At the r2SCAN level, Ba2ZrTiN4 [P4mm] (at 600 K) shows a 50% thermal conductivity accumulation frequency of 60 cm-1 and a 90% thermal conductivity accumulation frequency of 428 cm-1.
According to r2SCAN, CuBS2 [P21] has a vibrational Helmholtz energy A_vib at 50 K of 60 meV atom⁻¹, a vibrational Helmholtz energy A_vib at 100 K of 58 meV atom⁻¹, a vibrational Helmholtz energy A_vib at 200 K of 45 meV atom⁻¹, a vibrational Helmholtz energy A_vib at 298 K of 24 meV atom⁻¹, a vibrational Helmholtz energy A_vib at 600 K of -77 meV atom⁻¹ and a vibrational Helmholtz energy A_vib at 1000 K of -266 meV atom⁻¹.